Co (space group No. 194), freestanding 1.19-nm-thick (0001)-oriented thin film, thickness: 6 atomic layers, top-side adsorbate: ordered O at 9.6 atoms/nm², temperature: 300 K, transport direction: [11-20] / DFT (PBEsol) (remark: not checked against measurements; for the clean film: a lower magnetic state may have been missed) / ballistic conductance normalised by that of the bare film for the same transport direction: 0.725